First-principles data

Within HSE06 hybrid DFT, O-site C in ZnO (ground-state configuration in each charge state) (remark: not checked against measurements) is found to have a (0/-) acceptor level above the valence band of 2.23 eV, a pressure derivative of the (0/-1) level position above the valence-band maximum of -1 meV/GPa and a pressure dependence of the (0/-1) level depth below E_C, d(E_C − E_T)/dP of 17 meV/GPa.
Within rev-vdW-DF2, the (Cl_S)_2 complex on adjacent sites across the thickness of a free-standing 2H-MoS2 single layer (remark: such values missed their lab check) is found to have a (0/-) acceptor level above the valence band of 1.76 eV, a (0/-) acceptor level below the conduction band of -0.04 eV and an ε(0/-1) vs. vacuum of -4.40 eV.
An interstitial W atom in GaAs was studied in DD-RSH-CAM (remark: a lower state may be missing; spin-orbit coupling matters here, and is left out; less sure for a partly filled d or f shell; this method missed its lab check), where its (2+/+) double donor level above the valence band equals 0.49 eV, its (2+/+) double donor level below the conduction band equals 1.08 eV, its (+/0) donor level above the valence band equals 0.91 eV and its (+/0) donor level below the conduction band equals 0.66 eV.
Hf-site P in monoclinic HfO2 (ground-state configuration in each charge state) was studied in r2SCAN meta-GGA (remark: not checked against measurements), where its (+/-) transition level above the valence band equals 2.39 eV, its pressure derivative of the (+1/-1) level position above the valence-band maximum equals 11 meV/GPa and its pressure dependence of the (+1/-1) level depth below E_C, d(E_C − E_T)/dP equals -6 meV/GPa.
Within DD-RSH-CAM, Si-site Au in zincblende GeSi (remark: spin-orbit coupling matters here, and is left out; less sure for a partly filled d or f shell) is found to have a (+/0) donor level above the valence band of 0.28 eV, a (+/0) donor level below the conduction band of 0.73 eV, a (0/-) acceptor level above the valence band of 0.61 eV and a (0/-) acceptor level below the conduction band of 0.39 eV.
Sb on Hf's site in HfZrO4 (P21) (an ordered alloy) was studied in DD-RSH-CAM (remark: this method missed its lab check), where its (+/-) transition level above the valence band equals 3.99 eV and its (+/-) transition level below the conduction band equals 2.75 eV.
Within r2SCAN meta-GGA, Ge on Si's site in beta-Si3N4 (P63/m) (in its lowest form at each charge) (remark: not checked against measurements) is found to have a (0/2-) transition level above the valence band of 4.01 eV, a pressure derivative of the (0/-2) level position above the valence-band maximum of 8 meV/GPa and a pressure dependence of the (0/-2) level depth below E_C, d(E_C − E_T)/dP of 6 meV/GPa.
Within HSE06 hybrid DFT, a complex of a Zn antisite on the Ga site and a Zn antisite on the Ga site in monoclinic InGaZnO4 (P2/m) (ordered-cation model, ground-state structure for each q) (remark: its two charges lie on unlike sites or axes; not checked against measurements) is found to have a (0/-) acceptor level above the valence band of 0.76 eV, a pressure derivative of the (0/-1) level position above the valence-band maximum of -12 meV/GPa and a pressure dependence of the (0/-1) level depth below E_C, d(E_C − E_T)/dP of 35 meV/GPa.